## Al2CO (I-42d), neutral He interstitial defect (He_i), pure-element reservoirs, 32-atom supercell
SCAN results
remark: doubtful: it includes the strain energy of another functional's geometry
defect formation enthalpy ΔHf: 2.35 eV

## Rh3Cu3S8 (R-3m), neutral S-site vacancy (V_S) (next to 2 Cu and 2 Rh), pure-element reservoirs, 28-atom supercell
r²SCAN+D3(BJ)+SOC results
remark: doubtful: it includes the strain energy of another functional's geometry
defect formation enthalpy ΔHf: 1.71 eV

## ordered Mg0.5Zn0.5O (Pmm2), neutral Zn-site vacancy (V_Zn) (site 1 of 3), pure-element reservoirs, 32-atom supercell
SevenNet-0 (machine-learned potential) results
defect formation enthalpy ΔHf: 5.68 eV

## La2Y3ScTe6 (P-1), neutral native La interstitial (La_i), pure-element reservoirs, 36-atom supercell
r²SCAN+D3(BJ) results
defect formation enthalpy ΔHf: 1.97 eV

## PdSnS (Pca2_1), neutral Sn antisite on the Pd site (Sn_Pd), pure-element reservoirs, 24-atom supercell
r²SCAN results
defect formation enthalpy ΔHf: 2.00 eV

## ScPdP (Pnma), neutral Pd-on-P antisite, 24-atom cell, from the pure elements
PBEsol results
defect formation enthalpy ΔHf: 2.63 eV

## In4Ga3P2As5 (R3m), neutral As vacancy (site 4 of 5), 42-atom cell, from the pure elements
HSE06 results
remark: doubtful: it includes the strain energy of another functional's geometry
defect formation enthalpy ΔHf: 2.71 eV

## Ba2Pd4AuSn3 (P-4m2), neutral Au-site vacancy (V_Au), pure-element reservoirs, 40-atom supercell
r²SCAN+SOC results
defect formation enthalpy ΔHf: 1.03 eV

## TiTa2VSi8 (C2), neutral Ta-site vacancy (v_Ta), pure-element reservoirs, 36-atom supercell
PBEsol results
defect formation enthalpy ΔHf: 1.12 eV

## Pd9AgSn2 (P4/mmm), neutral C interstitial defect (C_i), pure-element reservoirs, 24-atom supercell
PBEsol results
defect formation enthalpy ΔHf: 1.26 eV

## In6P2As3Sb (C2), neutral In antisite on the As site (In_As) (site 3 of 3), pure-element reservoirs, 36-atom supercell
MACE-MPA-0+D3(BJ) (machine-learned potential) results
defect formation enthalpy ΔHf: 1.45 eV

## YbRh2Si2 (I4/mmm), neutral Si antisite on the Rh site (Si_Rh), pure-element reservoirs, 25-atom supercell
HSE06 results
remark: doubtful: it includes the strain energy of another functional's geometry
defect formation enthalpy ΔHf: 3.19 eV

## Cs3CoH6 (Fm-3m), neutral Cs-site vacancy (V_Cs) (6-fold site), pure-element reservoirs, 30-atom supercell
LDA results
remark: doubtful: it includes the strain energy of another functional's geometry
defect formation enthalpy ΔHf: 1.65 eV

## ScPtAl (Pnma), neutral native Al interstitial (Al_i), pure-element reservoirs, 24-atom supercell
HSE06 results
remark: doubtful: it includes the strain energy of another functional's geometry
defect formation enthalpy ΔHf: 1.96 eV

## ZrRhZnIn (F-43m), neutral Zn vacancy, 32-atom cell, from the pure elements
r²SCAN results
defect formation enthalpy ΔHf: 0.29 eV

## ordered In0.625Ga0.375As0.5Sb0.5 (P1), neutral Ga antisite on the In site (Ga_In) (site 2 of 5), pure-element reservoirs, 32-atom supercell
SevenNet-l3i5+D3(BJ) (machine-learned potential) results
defect formation enthalpy ΔHf: -0.17 eV

## CaPtPdAl2 (P4/nmm), neutral Al vacancy (5-fold site), 30-atom cell, from the pure elements
HSE06 results
remark: doubtful: it includes the strain energy of another functional's geometry
defect formation enthalpy ΔHf: 1.79 eV

## In6AlAs2Sb5 (Cm), neutral In vacancy (site 4 of 6), 42-atom cell, from the pure elements
rev-vdW-DF2 results
remark: doubtful: it includes the strain energy of another functional's geometry
defect formation enthalpy ΔHf: 1.81 eV

## MgPb2Se3 (P-3m1), neutral Pb antisite on the Se site (Pb_Se) (site 4 of 4), pure-element reservoirs, 48-atom supercell
r²SCAN results
defect formation enthalpy ΔHf: 4.06 eV

## HfZr2TaN4 (P3m1), neutral Zr-site vacancy (V_Zr) (site 1 of 2), pure-element reservoirs, 32-atom supercell
r²SCAN+SOC results
remark: doubtful: it includes the strain energy of another functional's geometry
defect formation enthalpy ΔHf: 2.63 eV

## NiCu15 (P-6m2), neutral Cu-site vacancy (V_Cu) (site 3 of 5), Cu-rich environment, 48 atoms per supercell
PBEsol results
defect formation enthalpy ΔHf: 1.44 eV

## Ba3Mn2WO9 (P-3m1), neutral O-site vacancy (V_O) (next to 1 Mn and 1 W), pure-element reservoirs, 30-atom supercell
BEEF-vdW results
remark: doubtful: it includes the strain energy of another functional's geometry
defect formation enthalpy ΔHf: 4.84 eV

## HfZrCS (P-3m1), neutral S vacancy, 32-atom cell, from the pure elements
rev-vdW-DF2 results
remark: doubtful: it includes the strain energy of another functional's geometry
defect formation enthalpy ΔHf: 4.72 eV

## Sc6In2O (Fm-3m), neutral native In interstitial (In_i), pure-element reservoirs, 36-atom supercell
r²SCAN results
defect formation enthalpy ΔHf: 2.69 eV